Computed values

| Formula | Symmetry | Case | Functional | Remark | E<sub>surf</sub> [J m⁻²] |
|---|---|---|---|---|---|
| NaYS<sub>2</sub> (10-14) surface | R-3m, #166 | - | r²SCAN+rVV10 | - | 0.63 |
| ScGe<sub>2</sub> (010) surface | Cmcm, #63 | - | r2SCAN meta-GGA | - | 1.10 |
| V2WRe4Al | I4/mmm | (102) surface | r2SCAN meta-GGA | - | 3.49 |
| ilmenite-type CdGeO<sub>3</sub> (0001) surface | - | - | r2SCAN meta-GGA | - | 0.74 |
| Fe4B | P-421c | (221) surface | r2SCAN meta-GGA | - | 2.36 |
| K<sub>3</sub>Na<sub>3</sub>Bi<sub>7</sub>Te<sub>14</sub> (01-18) surface | R-3, #148 | - | r²SCAN+rVV10 | - | 0.39 |
| Sr<sub>4</sub>Ru<sub>3</sub>O<sub>12</sub> (10-14) surface | R-3, #148 | - | r2SCAN meta-GGA | perhaps lowered by a distortion | 0.84 |
| Th<sub>2</sub>MoO<sub>5</sub> (110) surface | I4/m, #87 | - | r2SCAN meta-GGA | may be polar | 1.78 |
| InGaTeO6 | P-31c | (0001) surface | r2SCAN meta-GGA | - | 1.28 |
| tetragonal CaPaSb2 (100) surface | I4_1/amd | - | r2SCAN meta-GGA | - | 0.56 |
| BaCuH (10-12) surface | P6<sub>3</sub>/mmc, #194 | - | r2SCAN meta-GGA | - | 0.43 |
| BaAl<sub>3</sub> (131) surface | Cmcm, #63 | - | r2SCAN meta-GGA | - | 0.81 |
| Er<sub>2</sub>Pt<sub>9</sub>Ga<sub>3</sub> (001) surface | C2/c, #15 | - | r2SCAN meta-GGA | - | 1.54 |
| Ac<sub>3</sub>GeSe<sub>2</sub> (001) surface | Immm, #71 | - | r2SCAN meta-GGA | - | 0.68 |
| LiZn<sub>5</sub>Ti<sub>12</sub>O<sub>30</sub> (201) surface | Cm, #8 | - | r2SCAN meta-GGA | may be polar | 0.95 |
| HfZr<sub>3</sub>O (100) surface | Pm-3m, #221 | - | r²SCAN+rVV10 | - | 1.86 |